First-principles data

Formula  Case  Theory  Remark  Transition-state energy (relative to the separated reactants) [eV]
amorphous Si₃N₄ with surface densities of 4.3 NH₂ and 4.3 NH per nm²  reaction N-H* + Mn(iPr-amd)2 → N-Mn(iPr-amd)* + HiPr-amd (Mn(iPr-amd)2 = bis(N,N'-diisopropylacetamidinato)manganese), 2.33 nm² cell  ωB97M-V//r2SCAN+rVV10  r2SCAN+rVV10 missed its lab check on barriers; a higher saddle may lie on the way; its edge-sharing tetrahedra may be unusually reactive; one patch of a glass that a learned potential made; the slab has a lower form  -1.24
bare W(110)  reaction ZrCl4 → ZrCl3* + Cl* at a full inhibitor layer of butanethiol (bound by BuSH → C4H9S* + ½ H2; 6.1 per nm²), 1.48 nm² cell  rev-vdW-DF2//r2SCAN+rVV10  not checked against measurements; the top may be a constrained point on the way into the layer  3.68